Computed values

BRbS3 (P2_1/c, #14), Cs at the Rb position, 1/8 substitution | DFT-r2SCAN (remark: doubtful: the cell isn't fully relaxed) | substitution energy -0.12 eV
K2NiF4-type Ca2SiO4 (I4/mmm), Ru substituting for Si, 1 in 5 | DFT-PBEsol (remark: doubtful: the cell isn't fully relaxed) | substitution energy 6.64 eV